First-principles data

According to r2SCAN+rVV10 with HSE06 band edges, rhombohedral Bi2Te2Se(0001)/hexagonal CdS(0001)A has a VBM of Bi2Te2Se relative to CdS of 0.296 eV and a CBM of Bi2Te2Se relative to CdS of -1.60 eV.
At the r2SCAN+rVV10 with HSE06 band edges level, rhombohedral TlBiTe2(10-14)/tetragonal CdZnTe2(100) [zincblende (110)] shows a VBM of TlBiTe2 relative to CdZnTe2 of 0.0834 eV and a CBM of TlBiTe2 relative to CdZnTe2 of -1.25 eV.
At the r2SCAN+rVV10 with HSE06 band edges level, orthorhombic Gd3NbO7(100)/tetragonal Ga2AsP(112) [zincblende (110)] (remark: 4f levels left out) shows a VBM of Gd3NbO7 relative to Ga2AsP of -3.18 eV and a CBM of Gd3NbO7 relative to Ga2AsP of -0.679 eV.
According to r2SCAN+rVV10 with HSE06 band edges, P4/nmm SnO(001) on F-43m InP(100) has a VBM of SnO relative to InP of 0.711 eV and a CBM of SnO relative to InP of -0.429 eV.
According to r2SCAN+rVV10 with HSE06 band edges, cubic LaAlO3(110)/perovskite YCrO3(100) has a VBM of LaAlO3 relative to YCrO3 of -0.704 eV and a CBM of LaAlO3 relative to YCrO3 of -0.268 eV.
At the r2SCAN+rVV10 with HSE06 band edges level, orthorhombic CaNb2O4(010)/tetragonal RbAgO(101) shows a VBM of CaNb2O4 relative to RbAgO of 1.38 eV and a CBM of CaNb2O4 relative to RbAgO of 0.596 eV.
At the r2SCAN+rVV10 with HSE06 band edges level, tetragonal BaTe3(001)/cubic TiNiSn(100) shows a VBM of BaTe3 relative to TiNiSn of -0.493 eV and a CBM of BaTe3 relative to TiNiSn of 0.294 eV.
According to r2SCAN+rVV10 with HSE06 band edges, Pmc21 ScAlN2(100) [wurtzite (11-20)] on P-3m1 SrMg2Sb2(10-11) has a VBM of ScAlN2 relative to SrMg2Sb2 of -0.840 eV and a CBM of ScAlN2 relative to SrMg2Sb2 of 2.08 eV.
At the r2SCAN+rVV10 with HSE06 band edges level, 2H-AgAlO2(10-10)/cubic Ge(110) shows a VBM of AgAlO2 relative to Ge of -2.19 eV and a CBM of AgAlO2 relative to Ge of 0.0126 eV.
According to r2SCAN+rVV10 with HSE06 band edges, R3m InSe(0001) on F-43m InP(111)B has a VBM of InSe relative to InP of -0.904 eV and a CBM of InSe relative to InP of -1.16 eV.
At the r2SCAN+rVV10 with HSE06 band edges level, orthorhombic K2Se3(010)/tetragonal XeIF7(001) shows a VBM of K2Se3 relative to XeIF7 of 1.46 eV and a CBM of K2Se3 relative to XeIF7 of -1.75 eV.
At the r2SCAN+rVV10 with HSE06 band edges level, Pm-3m BaZrO3(110) on F-43m BeSe(110) shows a VBM of BaZrO3 relative to BeSe of -2.57 eV and a CBM of BaZrO3 relative to BeSe of -1.22 eV.
According to r2SCAN+rVV10 with HSE06 band edges, half-Heusler NbFeSb(100)/cubic GaAs(100), coincidence cell 2 has a VBM of NbFeSb relative to GaAs of -0.112 eV and a CBM of NbFeSb relative to GaAs of -0.162 eV.
At the r2SCAN+rVV10 with HSE06 band edges level, F-43m InP(110) on Fm-3m SrF2(110), fit 4 shows a VBM of InP relative to SrF2 of 5.25 eV and a CBM of InP relative to SrF2 of -2.43 eV. When the interface of SrF2 with InP is measured, the valence band offset is 6.4 eV (in size, (001) face, photoemission) and the conduction band offset is 3.46 eV (in size, (001) face, photoemission).
According to r2SCAN+rVV10 with HSE06 band edges, cubic ErNiSb(110)/α-BaCu2S2(100) (remark: 4f levels left out) has a VBM of ErNiSb relative to BaCu2S2 of 0.861 eV and a CBM of ErNiSb relative to BaCu2S2 of -0.774 eV.
According to r2SCAN+rVV10 with HSE06 band edges, hexagonal WSe2(0001)/tetragonal AlGaAs2(112) [zincblende (110)] has a VBM of WSe2 relative to AlGaAs2 of 0.419 eV and a CBM of WSe2 relative to AlGaAs2 of 0.0848 eV.
According to r2SCAN+rVV10 with HSE06 band edges, rhombohedral RbTmO2(10-14)/tetragonal GeO2(110) (remark: 4f levels left out) has a VBM of RbTmO2 relative to GeO2 of 0.860 eV and a CBM of RbTmO2 relative to GeO2 of 2.23 eV.
At the r2SCAN+rVV10 with HSE06 band edges level, hexagonal InGaO3(0001)/orthorhombic SiS2(100) shows a VBM of InGaO3 relative to SiS2 of -3.12 eV and a CBM of InGaO3 relative to SiS2 of -3.70 eV.
According to r2SCAN+rVV10 with HSE06 band edges, I4/mmm Ca4Sb2O(001) on Fm-3m NaI(100) has a VBM of Ca4Sb2O relative to NaI of 2.47 eV and a CBM of Ca4Sb2O relative to NaI of -0.638 eV.
At the r2SCAN+rVV10 with HSE06 band edges level, trigonal CaZn2P2(0001)/hexagonal CdS(10-10) shows a VBM of CaZn2P2 relative to CdS of 1.06 eV and a CBM of CaZn2P2 relative to CdS of 0.361 eV.
According to r2SCAN+rVV10 with HSE06 band edges, orthorhombic Sb2S3(100)/cubic CaF2(110) has a VBM of Sb2S3 relative to CaF2 of 3.65 eV and a CBM of Sb2S3 relative to CaF2 of -4.06 eV.
At the r2SCAN+rVV10 with HSE06 band edges level, Cmc21 Ca3Ti2O7(100) on Cmc21 SrBi2Ta2O9(100) shows a VBM of Ca3Ti2O7 relative to SrBi2Ta2O9 of -0.0657 eV and a CBM of Ca3Ti2O7 relative to SrBi2Ta2O9 of 0.231 eV.
At the r2SCAN+rVV10 with HSE06 band edges level, P-3m1 ZrSe2(0001) on Fd-3m Si(100), fit 3 shows a VBM of ZrSe2 relative to Si of -0.0232 eV and a CBM of ZrSe2 relative to Si of -0.293 eV.
According to r2SCAN+rVV10 with HSE06 band edges, cubic MgSe(100)/cubic LaN(100), coincidence cell 2 has a VBM of MgSe relative to LaN of -0.893 eV and a CBM of MgSe relative to LaN of 1.00 eV.